Simulation summary

Within AM05, a neutral I vacancy in BaSn2F5I [Pmma] (36-atom cell, from the pure elements) (remark: doubtful: it includes the strain energy of another functional's geometry) is found to have a formation energy of 3.15 eV.

Within HSE06, a neutral Y-on-Sc antisite defect in Y2ScGaN4 [C2/m] (32-atom cell, from the pure elements) (remark: doubtful: it includes the strain energy of another functional's geometry) is found to have a formation energy of 0.64 eV.

Within N12, a neutral Al vacancy in KAlC2O6 [R-3] (40-atom cell, from the pure elements) is found to have a formation energy of 12.29 eV.

Neutral interstitial O in TiNb2Al9 [Fmmm] (36-atom cell, from the pure elements) was studied in PBEsol, where its formation energy equals -1.96 eV.

Within LDA, a neutral Se-on-Zr antisite defect in Zr3TiIn3Se8 [R-3m] (30-atom cell, from the pure elements) (remark: doubtful: it includes the strain energy of another functional's geometry) is found to have a formation energy of 3.26 eV.

Within SevenNet-l3i5 (machine-learned potential), a neutral Cu vacancy (site 2 of 3) in Ag4Cu3 [I4mm] (35-atom cell, Ag-rich) is found to have a formation energy of 0.54 eV.

Within PBEsol, a neutral La vacancy in LaNi4Au [P-6m2] (36-atom cell, from the pure elements) is found to have a formation energy of 4.44 eV.

A neutral Zn vacancy (next to 3 Al and 9 Zn) in Zn4Al3 [P63/m] (28-atom cell, Al-rich) was studied in PET-MAD-S 1.6 (machine-learned potential), where its formation energy equals 0.32 eV.

A neutral Ga vacancy (site 1 of 4) in Ga4Se3S [Pmn2_1] (32-atom cell, from the pure elements) was studied in r²SCAN+rVV10, where its formation energy equals 2.73 eV.

Within HSE06, a neutral Ge-on-Cd antisite defect in Na2CdGeO4 [I-4] (40-atom cell, from the pure elements) (remark: doubtful: it includes the strain energy of another functional's geometry) is found to have a formation energy of 0.99 eV.

Within r²SCAN+SOC, a neutral N vacancy (site 6 of 7) in Hf2Zr4TiN7 [Cm] (42-atom cell, from the pure elements) (remark: doubtful: it includes the strain energy of another functional's geometry) is found to have a formation energy of 3.56 eV.

A neutral As vacancy (next to 2 Al and 2 Ga) in GaAlBAs3 [Imm2] (54-atom cell, from the pure elements) was studied in PBEsol+D3(BJ) (remark: doubtful: it includes the strain energy of another functional's geometry), where its formation energy equals 2.22 eV.

A neutral Se-on-Sn antisite defect (next to 5 S and 1 Se) in W2Sn2S7Se [Cm] (36-atom cell, from the pure elements) was studied in PET-OMat-S (machine-learned potential), where its formation energy equals 1.81 eV.

A neutral Te vacancy (6-fold site) in BiSb2Te4 [R-3m] (28-atom cell, from the pure elements) was studied in rev-vdW-DF2 (remark: doubtful: it includes the strain energy of another functional's geometry), where its formation energy equals 0.10 eV.

A neutral Sn vacancy in TaSn2 [P3_112] (27-atom cell, Ta-rich) was studied in PBEsol, where its formation energy equals 1.18 eV.

Within HSE06, a neutral Ru vacancy (next to 6 La and 3 Mg) in MgLaRu [P31m] (27-atom cell, from the pure elements) (remark: doubtful: it includes the strain energy of another functional's geometry) is found to have a formation energy of -0.36 eV.

Neutral interstitial F in Cd5Zn2Se3Te4 [P1] (28-atom cell, from the pure elements) was studied in r2SCAN, where its formation energy equals -1.96 eV.

A neutral Zn vacancy in BaCaZnSb2 [Cmc2_1] (30-atom cell, from the pure elements) was studied in r²SCAN+SOC (remark: doubtful: it includes the strain energy of another functional's geometry), where its formation energy equals 1.59 eV.

Within r2SCAN, a neutral Se vacancy (site 1 of 4) in Cd3HgSe4 [Pm] (32-atom cell, from the pure elements) is found to have a formation energy of 2.10 eV.

Within PBEsol, the neutral Cu self-interstitial in Ba2Sr2Cu [P4/mmm] (30-atom cell, from the pure elements) is found to have a formation energy of 0.32 eV.

Within r2SCAN, a neutral Au-on-Ag antisite defect (next to 4 Te) in AuAg5Te8 [I-4] (28-atom cell, from the pure elements) is found to have a formation energy of 0.34 eV.

Within r²SCAN+SOC, a neutral C interstitial in Y2Zn2In [P4/mbm] (30-atom cell, from the pure elements) (remark: doubtful: it includes the strain energy of another functional's geometry) is found to have a formation energy of 0.89 eV.

A neutral Ba-on-In antisite defect in Ba9In4N [P-1] (28-atom cell, from the pure elements) was studied in HSE06 (remark: doubtful: it includes the strain energy of another functional's geometry), where its formation energy equals 1.13 eV.

Within PET-MAD-S 1.6 (machine-learned potential), a neutral V vacancy (site 2 of 4) in Hf3V8Mo [Cm] (36-atom cell, from the pure elements) is found to have a formation energy of 2.34 eV.